{"compound": "Ta2Si3C5", "space_group": "P3m1", "method": "DFT-PBE", "formation energy [eV/atom]": 0.0}
{"compound": "YTaCl8", "space_group": "P2", "method": "PW91", "remark": "doubtful: it includes the strain energy of another functional's geometry", "formation energy [eV/atom]": -1.7}
{"compound": "trigonal ZnSiCl6", "space_group": "P-3", "method": "DFT-PBE", "formation energy [eV/atom]": -1.0}
{"compound": "cubic In2MoKF6", "space_group": "Fm-3m", "method": "DFT-r2SCAN", "formation energy [eV/atom]": -2.3}
{"compound": "monoclinic CrCoNa2O4", "space_group": "C2/c", "method": "PBE+U", "formation energy [eV/atom]": -1.9}
{"compound": "PdNiGe", "space_group": "P4/nmm", "method": "DFT-PBE", "formation energy [eV/atom]": -0.5}
{"compound": "monoclinic Ge4SSeTe2", "space_group": "Pm", "method": "AM05", "formation energy [eV/atom]": -0.1}
{"compound": "trigonal SnMnNP", "space_group": "P3m1", "method": "RPBE", "remark": "doubtful: it includes the strain energy of another functional's geometry", "formation energy [eV/atom]": 0.2}
{"compound": "rhombohedral Ag4LiSb2", "space_group": "R-3m", "method": "vdW-DF-C09", "remark": "doubtful: it includes the strain energy of another functional's geometry", "formation energy [eV/atom]": -0.1}
{"compound": "rhombohedral Ga2Al3As3Sb2", "space_group": "R3m", "method": "DFT (LDA)", "formation energy [eV/atom]": -0.3}
{"compound": "CoNiGeSi", "space_group": "Pm", "method": "WC", "remark": "doubtful: it includes the strain energy of another functional's geometry", "formation energy [eV/atom]": -0.4}
{"compound": "NbTiAl10", "space_group": "P312", "method": "PET-OMat-S (machine-learned potential)", "formation energy [eV/atom]": -0.2}
{"compound": "orthorhombic Ga2Tl2SeTe3", "space_group": "Cmcm", "method": "SCAN", "remark": "doubtful: it includes the strain energy of another functional's geometry", "formation energy [eV/atom]": -0.4}
{"compound": "trigonal Mg3CdS2Se2", "space_group": "P3m1", "method": "DFT-PBEsol", "formation energy [eV/atom]": -1.1}
{"compound": "rhombohedral TiSiCSn", "space_group": "R3m", "method": "SCAN", "remark": "doubtful: it includes the strain energy of another functional's geometry", "formation energy [eV/atom]": 0.3}
{"compound": "LaBiGa2S6", "space_group": "P4/mmm", "method": "DFT-PBE", "remark": "doubtful: it includes the strain energy of another functional's geometry", "formation energy [eV/atom]": -0.5}